Simulation summary

Crystal & Space group & System & Functional & Result \\
\hline
ZrSnTe$_{4}$ & #10 & - & r²SCAN+D3(BJ) & heat of formation -0.6 eV/atom \\
GaAlN2 & Pna21 & (100) surface, 8.2 Å film & LAK & electron affinity χ 3.2 eV \\